We ran binary-encounter-Bethe (BEB) theory on Hartree-Fock orbitals with an ωB97M-V threshold on gaseous Rh(allyl) (name: (allyl)rhodium) (remark: not checked against measurements; Hartree-Fock's electronic state may differ from DFT's) and found that its peak electron-impact total ionization cross section (TICS) is 14.9 Å² and its energy of the electron-impact ionisation cross-section maximum is 72 eV.

When gaseous RuOCl4 (name: tetrachlorooxoruthenium) is calculated with binary-encounter-Bethe (BEB) theory on Hartree-Fock orbitals with an ωB97M-V threshold (remark: not checked against measurements; Hartree-Fock's electronic state may differ from DFT's), the peak electron-impact total ionization cross section (TICS) is 16.5 Å² and the energy of the electron-impact ionisation cross-section maximum is 78 eV.

We ran binary-encounter-Bethe (BEB) theory on Hartree-Fock orbitals with an ωB97M-V threshold on gaseous TiCpBr3 (name: tribromo(cyclopentadienyl)titanium) (remark: not checked against measurements; Hartree-Fock's electronic state may differ from DFT's) and found that its peak electron-impact total ionization cross section (TICS) is 24.7 Å² and its energy of the electron-impact ionisation cross-section maximum is 69 eV.

When gaseous PbMe2 (name: dimethyllead) is calculated with binary-encounter-Bethe (BEB) theory on Hartree-Fock orbitals with an ωB97M-V threshold (remark: not checked against measurements; too low, as an outer core shell is left out), the peak electron-impact total ionization cross section (TICS) is 10.9 Å² and the energy of the electron-impact ionisation cross-section maximum is 60 eV.

When gaseous WF5Cl (name: chloropentafluorotungsten) is calculated with binary-encounter-Bethe (BEB) theory on Hartree-Fock orbitals with an ωB97M-V threshold (remark: not checked against measurements; Hartree-Fock's electronic state may differ from DFT's), the peak electron-impact total ionization cross section (TICS) is 10.3 Å² and the energy of the electron-impact ionisation cross-section maximum is 111 eV.

When gaseous Sb(vinyl)2 (name: divinylantimony) is calculated with binary-encounter-Bethe (BEB) theory on Hartree-Fock orbitals with an ωB97M-V threshold (remark: not checked against measurements), the peak electron-impact total ionization cross section (TICS) is 14.4 Å² and the energy of the electron-impact ionisation cross-section maximum is 64 eV.

We ran binary-encounter-Bethe (BEB) theory on Hartree-Fock orbitals with an ωB97M-V threshold on gaseous RuOCl (name: chlorooxoruthenium) (remark: not checked against measurements; its ionization threshold is unsure; Hartree-Fock's electronic state may differ from DFT's; a ground state's spin is unsure) and found that its peak electron-impact total ionization cross section (TICS) is 8.86 Å² and its energy of the electron-impact ionisation cross-section maximum is 82 eV.

When gaseous SbFBr2 (name: dibromofluoroantimony) is calculated with binary-encounter-Bethe (BEB) theory on Hartree-Fock orbitals with an ωB97M-V threshold (remark: not checked against measurements), the peak electron-impact total ionization cross section (TICS) is 12.1 Å² and the energy of the electron-impact ionisation cross-section maximum is 67 eV.

We ran binary-encounter-Bethe (BEB) theory on Hartree-Fock orbitals with an ωB97M-V threshold on gaseous SiMe(CF3) (name: methyl(trifluoromethyl)silicon) (remark: not checked against measurements) and found that its peak electron-impact total ionization cross section (TICS) is 9.95 Å² and its energy of the electron-impact ionisation cross-section maximum is 89 eV.

When gaseous GaH3(NMe3) (name: trihydrido(trimethylamine)gallium) is calculated with binary-encounter-Bethe (BEB) theory on Hartree-Fock orbitals with an ωB97M-V threshold (remark: not checked against measurements), the peak electron-impact total ionization cross section (TICS) is 14.4 Å² and the energy of the electron-impact ionisation cross-section maximum is 75 eV.

We ran binary-encounter-Bethe (BEB) theory on Hartree-Fock orbitals with an ωB97M-V threshold on gaseous PtBr2 (name: platinum dibromide) (remark: not checked against measurements; Hartree-Fock's electronic state may differ from DFT's) and found that its peak electron-impact total ionization cross section (TICS) is 12.5 Å² and its energy of the electron-impact ionisation cross-section maximum is 68 eV.

When gaseous BaCl (name: barium monochloride) is calculated with binary-encounter-Bethe (BEB) theory on Hartree-Fock orbitals with an ωB97M-V threshold (remark: not checked against measurements; too low, as an outer core shell is left out), the peak electron-impact total ionization cross section (TICS) is 10.1 Å² and the energy of the electron-impact ionisation cross-section maximum is 38 eV.

When gaseous GaCl3(OH2) (name: aquatrichlorogallium) is calculated with binary-encounter-Bethe (BEB) theory on Hartree-Fock orbitals with an ωB97M-V threshold (remark: not checked against measurements), the peak electron-impact total ionization cross section (TICS) is 13.7 Å² and the energy of the electron-impact ionisation cross-section maximum is 76 eV.

We ran binary-encounter-Bethe (BEB) theory on Hartree-Fock orbitals with an ωB97M-V threshold on gaseous Cu(OiPr) (name: isopropoxocopper) (remark: not checked against measurements; Hartree-Fock's electronic state may differ from DFT's) and found that its peak electron-impact total ionization cross section (TICS) is 12.8 Å² and its energy of the electron-impact ionisation cross-section maximum is 93 eV.

When gaseous OCH2CF3 (name: 2,2,2-trifluoroethoxyl radical) is calculated with binary-encounter-Bethe (BEB) theory on Hartree-Fock orbitals with an ωB97M-V threshold, the peak electron-impact total ionization cross section (TICS) is 7.44 Å².

When gaseous SiMe3(OEt) (name: ethoxytrimethylsilane) is calculated with binary-encounter-Bethe (BEB) theory on Hartree-Fock orbitals with an ωB97M-V threshold (remark: not checked against measurements), the peak electron-impact total ionization cross section (TICS) is 18.4 Å² and the energy of the electron-impact ionisation cross-section maximum is 76 eV.

When gaseous BMe(NMe2) (name: (dimethylamido)(methyl)boron) is calculated with binary-encounter-Bethe (BEB) theory on Hartree-Fock orbitals with an ωB97M-V threshold (remark: not checked against measurements), the peak electron-impact total ionization cross section (TICS) is 12.7 Å² and the energy of the electron-impact ionisation cross-section maximum is 74 eV.

We ran binary-encounter-Bethe (BEB) theory on Hartree-Fock orbitals with an ωB97M-V threshold on gaseous NbFCl3 (name: trichlorofluoroniobium) (remark: not checked against measurements; Hartree-Fock's electronic state may differ from DFT's) and found that its peak electron-impact total ionization cross section (TICS) is 13.3 Å² and its energy of the electron-impact ionisation cross-section maximum is 78 eV.

We ran binary-encounter-Bethe (BEB) theory on Hartree-Fock orbitals with an ωB97M-V threshold on gaseous Zn(dmae) (name: (2-dimethylaminoethoxo)zinc) (remark: not checked against measurements) and found that its peak electron-impact total ionization cross section (TICS) is 16.4 Å² and its energy of the electron-impact ionisation cross-section maximum is 82 eV.

We ran binary-encounter-Bethe (BEB) theory on Hartree-Fock orbitals with an ωB97M-V threshold on gaseous WF5(OtBu) (name: (tert-butoxo)pentafluorotungsten) (remark: not checked against measurements; Hartree-Fock's electronic state may differ from DFT's) and found that its peak electron-impact total ionization cross section (TICS) is 18.2 Å² and its energy of the electron-impact ionisation cross-section maximum is 102 eV.

We ran binary-encounter-Bethe (BEB) theory on Hartree-Fock orbitals with an ωB97M-V threshold on gaseous SiBr(OMe)2 (name: bromodimethoxosilicon) (remark: not checked against measurements) and found that its peak electron-impact total ionization cross section (TICS) is 14.7 Å² and its energy of the electron-impact ionisation cross-section maximum is 76 eV.

When gaseous ReOF (name: fluorooxorhenium) is calculated with binary-encounter-Bethe (BEB) theory on Hartree-Fock orbitals with an ωB97M-V threshold (remark: not checked against measurements; Hartree-Fock's electronic state may differ from DFT's), the peak electron-impact total ionization cross section (TICS) is 6.84 Å² and the energy of the electron-impact ionisation cross-section maximum is 91 eV.

When gaseous NbO2Cl (name: chlorodioxoniobium) is calculated with binary-encounter-Bethe (BEB) theory on Hartree-Fock orbitals with an ωB97M-V threshold (remark: not checked against measurements; Hartree-Fock's electronic state may differ from DFT's), the peak electron-impact total ionization cross section (TICS) is 9.72 Å² and the energy of the electron-impact ionisation cross-section maximum is 84 eV.

We ran binary-encounter-Bethe (BEB) theory on Hartree-Fock orbitals with an ωB97M-V threshold on gaseous TiCl2(OH) (name: dichloro(hydroxo)titanium) (remark: not checked against measurements; Hartree-Fock's electronic state may differ from DFT's) and found that its peak electron-impact total ionization cross section (TICS) is 11.6 Å² and its energy of the electron-impact ionisation cross-section maximum is 74 eV.